Q: What does the study of a defect (r2SCAN, against HSE06's band edges) give for a hydrogen interstitial defect in antiperovskite Ca₃SnO (Pm3̄m, No. 221)?
A: The formation energy of the defect with the Fermi level at mid-gap, under growth conditions that favour it is 1.46 eV.